Q: What does a mean-field microkinetic model on optB88-vdW//rev-vdW-DF2 (worse than guessing on published processes) give for thermal-mode ALD of WSi2, step 1 W(CO)6, step 2 SiH3Cl, on the Si-terminated tetragonal WSi2(112) growth surface (doses: 10 Pa for 2 s then 100 Pa for 10 s, with 5 s purges) (remark: this model missed its lab check; growth from the precursor alone may be false; the model has no sink for the precursor's carbon, so any that stays limits growth; some by-products' volatility is assumed; saturation is unsure, as dense layers rebuild the surface; no growth of WSi2, with solid SiC favoured; that may be false, as this functional puts deposition too far uphill; not yet steady)?
A: The net Si growth per cycle (200 °C) is 0.037 atoms/nm² and the net W growth per cycle (200 °C) is 0.019 atoms/nm².

Task: estimate the a mean-field microkinetic model on optB88-vdW//rev-vdW-DF2 (worse than guessing on published processes) result for thermal ALD of TaSi2 on Si-terminated TaSi2(10-12) from TaCl5, then Si2H6 (doses: 10 Pa for 2 s then 100 Pa for 10 s, with 5 s purges) (remark: this model missed its lab check; some by-products' volatility is assumed; saturation is unsure, as dense layers rebuild the surface; self-limited growth; the amount may depend on the film's assumed reach).
Answer: net Si growth per cycle (400 °C) 4.5 atoms/nm² and net Ta growth per cycle (400 °C) 2.2 atoms/nm²

Q: What does a mean-field microkinetic model on rev-vdW-DF2 (worse than guessing on published processes) give for thermal ALD of TiSi on Si-terminated TiSi(210) (axes b < c < a) from TiI4, then Si3H8 (doses: 10 Pa for 2 s then 100 Pa for 10 s, with 5 s purges) (remark: this model missed its lab check; some by-products' volatility is assumed; no growth of TiSi; that may be false, as this functional puts deposition too far uphill)?
A: The net Si growth per cycle (400 °C) is 0.017 atoms/nm² and the net Ti growth per cycle (400 °C) is 0.0084 atoms/nm².

Q: What does a mean-field microkinetic model on r2SCAN+rVV10//rev-vdW-DF2 (worse than guessing on published processes) give for thermal ALD of TiSi2 on Si-terminated C54-TiSi2(111) from Ti(N(CH3)2)4, then Si3H8 (doses: 10 Pa for 2 s then 100 Pa for 10 s, with 5 s purges) (remark: this model missed its lab check; growth from the precursor alone may be false; the model has no sink for the precursor's carbon, so any that stays limits growth; saturation is unsure, as dense layers rebuild the surface; no growth of TiSi2, with solid SiC favoured; that may be false, as this functional puts deposition too far uphill; the precursor alone deposits more if its residues can form a compound)?
A: The net Si growth per cycle (300 °C) is 0.010 atoms/nm², the net Ti growth per cycle (300 °C) is 0.0050 atoms/nm², the net Si growth per cycle (400 °C) is 0.014 atoms/nm² and the net Ti growth per cycle (400 °C) is 0.0069 atoms/nm².